Computed values

Formula  Symmetry  Method  Remark  Result
AgInSeS  Cc  r2SCAN + SOC  The undoped crystal's own electrons and holes change the coefficient by 10 μV/K or more up to 10¹⁹ per cm³ at 900 K, and the second set's often at heavier doping and lower temperature too. Those values, of which some even have their sign reversed, hang on the gap, and on giving electrons and holes the same relaxation time. r2SCAN usually makes a gap too narrow. HSE06 gives these bands a gap of 1.22 eV  undoped conductivity over relaxation time (best conducting, 600 K) 0.0079 ×10¹⁸ per Ω m s; undoped conductivity over relaxation time (best conducting, 900 K) 0.13 ×10¹⁸ per Ω m s; undoped conductivity over relaxation time (second, 600 K) 0.0071 ×10¹⁸ per Ω m s; undoped conductivity over relaxation time (second, 900 K) 0.12 ×10¹⁸ per Ω m s; undoped conductivity over relaxation time (third, 600 K) 0.0063 ×10¹⁸ per Ω m s; undoped conductivity over relaxation time (third, 900 K) 0.10 ×10¹⁸ per Ω m s
epsilon-hafnium(II) hydride  -  HSE06 + SOC  -  undoped conductivity over relaxation time (a, 300 K) 270 ×10¹⁸ per Ω m s; undoped conductivity over relaxation time (a, 600 K) 270 ×10¹⁸ per Ω m s; undoped conductivity over relaxation time (a, 900 K) 280 ×10¹⁸ per Ω m s; undoped conductivity over relaxation time (c, 300 K) 290 ×10¹⁸ per Ω m s; undoped conductivity over relaxation time (c, 600 K) 290 ×10¹⁸ per Ω m s; undoped conductivity over relaxation time (c, 900 K) 300 ×10¹⁸ per Ω m s
ordered CuGa0.5Al0.5S2  I-4, tetragonal  r2SCAN + SOC  -  undoped conductivity over relaxation time (a, 900 K) 0.00017 ×10¹⁸ per Ω m s; undoped conductivity over relaxation time (c, 900 K) 0.00017 ×10¹⁸ per Ω m s
ordered ZnTe0.5Se0.5  P-4m2, tetragonal  HSE06 + SOC  -  undoped conductivity over relaxation time (900 K) 6.5e-05 ×10¹⁸ per Ω m s